Task: estimate the DFT-PBEsol result for CaAl2SnO6 (space group R3).
Answer: static dielectric constant κ 12.7

Task: estimate the DFT-r2SCAN result for Co3SnGe2 (space group P6/mmm).
Answer: atomic volume 14.3 Å^3/atom

Q: What does AM05 give for Nb2TiCN2 (space group P-3m1)?
A: The N(E) within ~0.2 eV of EF is 0.430 states/eV per atom.

Task: estimate the DFT (LDA) result for AlZnIr2 (space group P4/mmm).
Answer: atomic volume 13.0 Å^3/atom

Task: estimate the DFT-r2SCAN result for Si7C (space group Pmm2) (in the Ge7C lattice).
Answer: wavenumber of the lowest-lying optical phonon at the Brillouin zone centre (negative if imaginary) 150.2 cm^-1

Q: What does DFT-PBEsol give for Nb2CrCu (space group Fm-3m)?
A: The atomic volume is 14.6 Å^3/atom.

Task: estimate the DFT-r2SCAN result for B2CSe (space group I-42d).
Answer: elastic stiffness coefficient c13 100.2 GPa, elastic stiffness coefficient c33 422.3 GPa, elastic stiffness coefficient c44 214.6 GPa, Poisson's ratio (Hill) 0.137, aggregate compressional wave velocity VP 9.751 km/s and transverse acoustic velocity vT in polycrystalline form 6.326 km/s

Task: estimate the AM05 result for Mg2AgZn3 (space group R-3m).
Answer: N(E) within ~0.2 eV of EF 0.273 states/eV per atom

Q: What does DFT-PBEsol give for Fe5Mn3 (space group R32)?
A: The magnetic moment is 0.89 Bohr magnetons per atom.

Q: What does r²SCAN+rVV10 give for Rh3Nb2Ti (space group P4/mmm)?
A: The N(E) within ~0.2 eV of EF is 0.688 states/eV per atom.

Q: What does DFT-r2SCAN give for Ga2Ni2ScLa (space group C2/m)?
A: The atomic volume is 18.4 Å^3/atom.

Q: What does DFT-HSE06 give for TlTa3 (space group P4/mmm) (1.5 GPa)?
A: The N(E) within ~0.2 eV of EF is 0.384 states/eV per atom and the average vF is 4.317 10⁵ m/s.

Task: estimate the DFT-HSE06 result for SnHgCu2S2Se2 (space group Fmm2).
Answer: atomic volume 23.2 Å^3/atom

Task: estimate the PET-OMat-S (machine-learned potential) result for GaAg3Eu (space group I4mm) (remark: doubtful: it relaxed to a cell whose proportions differ from the given one's by over 8%; without LO-TO splitting).
Answer: top zone-centre optical mode 192 cm^-1

Task: estimate the AM05 result for AgRh2MgB (space group P4/mmm).
Answer: E_f -0.23 eV/atom

Task: estimate the PET-MAD-S 1.6 (machine-learned potential) result for In2Sc3N5 (space group C2/m).
Answer: E_f -1.30 eV/atom